First-principles data

| formula | symmetry | system | functional | 100 × F_cubic/F_harmonic at classical thermal displacements | percentage of the inverse lifetime of heat-carrying phonons due to four-phonon collisions | wave-like tunneling share of κ_L in percent |
|---|---|---|---|---|---|---|
| Cu1 In1 O8 W2 | C2/c | at 300 kelvin | DFT (r2SCAN) | 15 | 13 | 12 |
| Bi3(TeO6)(BO3) | P63 | at 300 K | DFT (r2SCAN) | 13 | 8 | 17 |
| beta-CrPO4 | Cmcm | at 300 kelvin | r²SCAN+U | 12 | 3 | 1 |
| As4 Ga4 S1 Zn1 | R3m | at 300 kelvin | DFT (r2SCAN) | 17 | 9 | 1 |
| Be1 Te2 Zn1 | I-42d | at 600 kelvin | r²SCAN+rVV10 | 26 | 18 | 2 |
| Al1 Mo1 O7 V1 | Pnma | at 600 kelvin | DFT (r2SCAN) | 19 | 33 | 47 |
| Co2FeSi | Fm-3m | at 600 K | DFT (r2SCAN) | 19 | 16 | 2 |
| Pr2 S5 Sn1 | Pbam | at 600 kelvin | DFT (r2SCAN) | 24 | 26 | 25 |
| As2 Ni1 O6 | P-31m | at 600 kelvin | r²SCAN+U | 14 | 8 | 4 |
| Mg6 O8 Si1 | Fm-3m | at 300 kelvin | DFT (r2SCAN) | 12 | 3 | 4 |
| Ca4NF5 | Immm | at 600 K | DFT (r2SCAN) | 27 | 20 | 26 |
| Nb1 O6 Sr2 Y1 | P21/c | at 300 kelvin | DFT (r2SCAN) | 15 | 12 | 18 |
| As4 Si2 Sr3 | C2/c | at 600 kelvin | r²SCAN+rVV10 | 27 | 13 | 15 |
| Ca2 O6 Ta1 W1 | R3 | at 300 kelvin | r²SCAN+U | 15 | 12 | 17 |
| Al2 Mg2 N4 Sr1 | Cm | at 300 kelvin | DFT (r2SCAN) | 14 | 5 | 2 |
| Ca3 H2 Sn1 | Cmcm | at 300 kelvin | DFT (r2SCAN) | 19 | 14 | 7 |
| Hf1 O8 Si2 Ti1 | I-4m2 | at 300 kelvin | DFT (r2SCAN) | 12 | 4 | 4 |
| benitoite (BaTiSi3O9) | - | at 600 kelvin | DFT (r2SCAN) | 19 | 14 | 39 |
| Ti3 W1 | Fm-3m | at 600 kelvin | DFT (r2SCAN) | 23 | 10 | 11 |
| O6 Ru1 Sr1 V1 | P3 | at 600 kelvin | DFT (r2SCAN) | 22 | 13 | 24 |
| Sr3SeO6 | P21/c | at 300 K | DFT (r2SCAN) | 12 | 14 | 25 |
| Ag1 F2 | Pbcn | at 300 kelvin | r²SCAN+rVV10 | 24 | 12 | 22 |
| F3 Y1 | P63/m | at 600 kelvin | DFT (r2SCAN) | 22 | 8 | 12 |
| S2 Se2 V1 W1 | P-6m2 | at 300 kelvin | r²SCAN+rVV10 | 13 | 4 | 0.00 |
| PdSnS | Pca21 | at 300 K | DFT (r2SCAN) | 17 | 4 | 1 |
| Cu2 Hg1 S2 Se2 Sn1 | Fmm2 | at 300 kelvin | DFT (r2SCAN) | 24 | 33 | 6 |
| As1 Ta1 | I41md | at 300 kelvin | DFT (r2SCAN) | 12 | 2 | 0.00 |
| Ca10 O24 P6 Te1 | P-3 | at 300 kelvin | DFT (r2SCAN) | 14 | 24 | 48 |
| Ba3Sb2P | P-62m | at 300 K | r²SCAN+rVV10 | 23 | 6 | 6 |
| TaON | C2/m | at 300 K | DFT (r2SCAN) | 13 | 6 | 4 |
| Ga2 Te5 | I4/m | at 600 kelvin | r²SCAN+rVV10 | 26 | 13 | 5 |
| Mg2 Mn1 O4 Zn1 | I-42m | at 600 kelvin | r²SCAN+U | 28 | 14 | 3 |